Rb4CdBr6 (space group R-3c), (01-12) surface, ending in Br over Rb, from the bulk band edges
functional: r²SCAN+rVV10
IP: 7.32 eV

(101)-oriented zircon-type scandium vanadate surface, Sc termination above 2 O, from the bulk band edges
functional: HSE06 hybrid DFT
IP: 7.59 eV

minrecordite CaZnC<sub>2</sub>O<sub>6</sub>, point defect Al<sub>Zn</sub>
functional: HSE06 hybrid DFT
remark: further charges may be stable
(+/0) CTL above the VBM: 5.31 eV
(+/0) CTL below the CBM: 0.87 eV
(0/−) CTL above the VBM: 5.60 eV
(0/−) CTL below the CBM: 0.58 eV

(10-10)-oriented hexagonal AuMg<sub>3</sub> surface (space group P6<sub>3</sub>/mmc, #194), half a plane of Mg termination above Mg<sub>2</sub>Au
functional: r2SCAN meta-GGA
WF: 3.28 eV

delafossite cuprous aluminate (space group R-3m, #166), point defect V<sub>O</sub>, under the most favorable growth conditions for the defect
functional: r²SCAN with HSE06 band edges
remark: further charges may be stable
formation energy with the Fermi level at midgap: 4.33 eV

HP2-silicon disulfide, point defect Al<sub>Si</sub>, Wyck. 4e, frac. coords [0.37, 0.13, 0.0]
functional: DD-RSH-CAM
(+/0) CTL above the VBM: 0.56 eV
(+/0) CTL below the CBM: 4.13 eV
(0/−) CTL above the VBM: 1.16 eV
(0/−) CTL below the CBM: 3.53 eV

BaTe3 (space group P-421m), Br on Te's site, site 4e at 0.2 0.7 0.5
functional: r²SCAN+rVV10 with HSE06 band edges
(+/0) CTL above the VBM: 0.89 eV
(+/0) CTL below the CBM: 0.61 eV
(0/−) CTL above the VBM: 1.03 eV
(0/−) CTL below the CBM: 0.47 eV

orthorhombic silicon diarsenide (space group Pbam, #55), point defect Sn<sub>As</sub>, Wyckoff position 4h (0.1, 0.61, 0.5)
functional: r²SCAN+rVV10 with HSE06 band edges
emission bandwidth at 300 K for electron capture by a center of charge 0: 0.23 eV

LiRb5O2Te (space group P4/mmm, #123), nickel substitutional on lithium (Ni_Li)
functional: r²SCAN+rVV10 with HSE06 band edges
remark: further charges may be stable; Its formation energy is below zero at every Fermi level, so either the crystal takes up this defect in bulk, or a competing phase that would limit it isn't listed
PL band width W(300 K) for hole capture by the 0 state: 0.46 eV

tetragonal AlZn<sub>2</sub>AgTe<sub>4</sub> (space group I-42m, #121), point defect Zn<sub>Ag</sub>
functional: HSE06 hybrid DFT
(+/0) CTL above the VBM: 2.06 eV
(+/0) CTL below the CBM: 0.02 eV

(010)-oriented triclinic NaAu(CN<sub>3</sub>S<sub>2</sub>)<sub>2</sub>·3H<sub>2</sub>O surface (space group P-1, #2), N termination above N and NH
functional: r²SCAN+rVV10
perpendicular relaxation of the outermost nitrogen atoms away from the slab's central plane: 0.08 Å

Na4MgTeO6 (space group C2), Mg on Na's site, site 2b at 0 0.16 0.5, in the growth that favours it most
functional: r²SCAN with HSE06 band edges
remark: further charges may be stable
formation energy at the VBM for charge state +1: -2.77 eV
formation energy at the VBM for charge state -1: 5.85 eV

SnGeO4 (space group I41md), interstitial H
functional: r²SCAN with HSE06 band edges
(+/0) CTL above the VBM: 3.04 eV
(+/0) CTL below the CBM: 0.01 eV

(10-14)-oriented rhombohedral CaFe<sub>2</sub>O<sub>7</sub>B<sub>2</sub> surface (space group R32, #155), O termination above Fe, from the bulk band edges
functional: HSE06 hybrid DFT
IP: 8.09 eV

(1-23)-oriented triclinic Ge<sub>3</sub>Si<sub>13</sub> surface (space group P1, #1), GeSi<sub>7</sub> termination above Ge<sub>2</sub>Si<sub>6</sub>, from the bulk band edges
functional: HSE06 hybrid DFT
IP: 5.34 eV

hafnon (hafnium orthosilicate), (V<sub>O</sub> + V<sub>Si</sub>) complex
functional: HSE06 hybrid DFT
remark: the host may rearrange around v_O–v_Si(-4); v_O–v_Si(-4) may not be converged; v_O–v_Si can rearrange into a lower defect
net spin magnetic moment m<sub>s</sub> at defect charge -4: 0 Bohr magnetons